{"formula": "polar o-phase (Pca21) ZrO2 (111) film with 5 layers of metal ions and vacuum on both sides", "case": "polar c axis, 4 O replaced with F (2 F per O) on each face of a 46 Å² surface cell", "xc": "r2SCAN on r2SCAN+rVV10 geometries", "remark": "not checked against measurements; includes the effect of the field from its faces' net charge", "area-normalized excess energy ΔE/2A (average of both faces, relative to the crystal and free HF and H2O at 0 K) [J/m2]": -1.031, "energy with respect to the bulk monoclinic (P21/c) phase and isolated HF and H2O molecules at 0 K [meV per cation]": -244.6, "E(products) − E(reactants) per O replaced by 2 F when the clean slab reacts with HF and liberates H2O [eV]": -1.699}
{"formula": "a free-standing (001) film of 6 cation layers cut from polar orthorhombic (Pca21) HfO2", "case": "polar axis c, at -3% biaxial strain, bare, faces named by its polarization as cut", "xc": "PBEsol on r2SCAN+rVV10 geometries", "remark": "not checked against measurements; the film left that phase as it relaxed, and what it became depends on the search", "surface excess energy per unit area, averaged over both sides and referenced to the equally strained crystal [J/m2]": 1.517, "excess energy over the strain-free bulk monoclinic polymorph (P21/c) [meV per cation]": 546.1, "vacuum level offset ΔE_vac (positive polar face minus negative polar face) [eV]": -0.01}
{"formula": "a free-standing (101) film of 8 cation layers cut from polar orthorhombic (Pca21) Hf0.5Zr0.5O2", "case": "polar axis c, Hf and Zr in alternate planes, with 1 H2O taken up on each face per 37 Å² cell", "xc": "LDA on r2SCAN+rVV10 geometries", "remark": "not checked against measurements; includes the effect of the field from its faces' net charge; it may have no barrier to the lower form; only metastable", "surface excess energy per unit area relative to the parent crystal and gaseous H2O at 0 K, averaged over both sides [J/m2]": 0.960, "energy measured from the monoclinic (P21/c) bulk and a reservoir of free H2O at 0 K [meV per cation]": 319.1}
{"formula": "unsupported w-AlN(0001) film (P6_3mc, 10 cation layers)", "case": "clean surface", "xc": "r2SCAN+rVV10", "remark": "not checked against measurements; unsure, as the film's gap is nearly or fully closed in r2SCAN+rVV10; includes the effect of the field from its faces' net charge", "surface excess energy per unit area relative to the parent crystal, averaged over both sides [J/m2]": 4.149, "excess energy over wurtzite bulk (P63mc) [meV per cation]": 431.6}
{"formula": "a free-standing (100) film of 2 cation layers cut from rutile (P42/mnm) TiO2", "case": "bare", "xc": "PBEsol on r2SCAN+rVV10 geometries", "remark": "not checked against measurements; the film left that phase as it relaxed, and what it became depends on the search", "surface excess energy per unit area relative to the parent crystal, averaged over both sides [J/m2]": 0.705, "magnitude of the vacuum-level offset between the two faces [eV]": 0.00}
{"formula": "free-standing (10-11) film of 2 cation layers cut from hexagonal (P-3m1) La2O3", "case": "indexed with a = 3.9 Å, b = 3.9 Å, c = 6.1 Å, no adsorbates", "xc": "HSE06 on r2SCAN+rVV10 geometries", "remark": "not checked against measurements; the film left that phase as it relaxed, and what it became depends on the search", "surface excess energy per unit area relative to the parent crystal, averaged over both sides [J/m2]": 0.645, "energy relative to the bulk hexagonal (P-3m1) phase [meV per cation]": 551.0, "magnitude of the vacuum-level offset between the two faces [eV]": 0.00}
{"formula": "unsupported slab model of β-Ga2O3(010) built from 3 cation layers of the C2/m crystal", "case": "indexed with a = 12.2 Å, b = 3.0 Å, c = 5.8 Å, no adsorbates", "xc": "one-shot HSE06 on r2SCAN+rVV10 orbitals and geometries", "remark": "not checked against measurements; the film left that phase as it relaxed, and what it became depends on the search", "surface excess energy per unit area relative to the parent crystal, averaged over both sides [J/m2]": 0.917, "energy relative to the bulk β (C2/m) phase [meV per cation]": 659.7}
{"formula": "a free-standing (0001) film of 7 cation layers cut from wurtzite (P63mc) ZnO", "case": "bare", "xc": "r2SCAN+rVV10", "remark": "not checked against measurements; unsure, as the film's gap is nearly or fully closed in r2SCAN+rVV10; includes the effect of the field from its faces' net charge", "surface excess energy per unit area relative to the parent crystal, averaged over both sides [J/m2]": 2.076, "excess energy over wurtzite bulk (P63mc) [meV per cation]": 334.7}